Calculated properties

We ran r²SCAN on Nb<sub>2</sub>MnFe<sub>2</sub>Si (niobium manganese iron silicide) [Cmcm, No. 63] and found that its net magnetization is 0.00 μ_B/atom.
We ran r²SCAN on Ho<sub>5</sub>Tm<sub>3</sub>Ir<sub>2</sub>Al<sub>2</sub> intermetallic [F-43m, No. 216] (remark: 4f moments left out) and found that its net magnetization is 0.00 μ_B/atom.
When Mg8TiBe8Sn15P32 [P-4] is calculated with r2SCANh, the net magnetization is 0.00 μ_B/atom.
We ran r²SCAN on arsenopyrite-type OsAsS and found that its net magnetization is 0.00 μ_B/atom.
We ran r²SCAN on RhO<sub>2</sub> (rhodium oxide) [Pa-3, No. 205] and found that its net magnetization is 0.26 μ_B/atom.
We ran r²SCAN on CaBPO5 [P3121] and found that its net magnetization is 0.00 μ_B/atom.
We ran r2SCAN+rVV10 on Rb<sub>2</sub>MgSb<sub>4</sub>O<sub>12</sub> [R-3, No. 148] and found that its net magnetization is 0.00 μ_B/atom.
We ran r²SCAN on CaN<sub>2</sub> (calcium nitride) [I4/mmm, No. 139] and found that its net magnetization is 0.00 μ_B/atom.
We ran r²SCAN on CoCu<sub>49</sub>Ge<sub>6</sub> (cobalt copper germanide) [Pmm2, No. 25] (remark: the magnetic order is undecided) and found that its net magnetization is 0.02 μ_B/atom.
We ran r2SCAN+rVV10 on Cs<sub>3</sub>Sc<sub>6</sub>S<sub>10</sub> (cesium scandium sulfide) [Pm, No. 6] and found that its net magnetization is 0.00 μ_B/atom.
When Ti<sub>4</sub>In<sub>2</sub>N (titanium indium nitride) [I4<sub>1</sub>/amd, No. 141] is calculated with r²SCAN, the net magnetization is 0.00 μ_B/atom.
When Rh<sub>5</sub>In<sub>4</sub>Al intermetallic [P2/m, No. 10] is calculated with r²SCAN, the net magnetization is 0.00 μ_B/atom.
When WAlSi [P4/nmm] is calculated with r²SCAN, the net magnetization is 0.00 μ_B/atom.
When Mg<sub>2</sub>VO<sub>3</sub> (magnesium vanadium oxide) [Immm, No. 71] is calculated with HSE06, the net magnetization is 0.00 μ_B/atom.
When MnHf<sub>2</sub>N<sub>4</sub> (manganese hafnium nitride) [P6<sub>3</sub>/mmc, No. 194] is calculated with r²SCAN (remark: the magnetic order is undecided), the net magnetization is 0.43 μ_B/atom.
When Ca3(AsO4)2 [R-3c] is calculated with r²SCAN, the net magnetization is 0.00 μ_B/atom.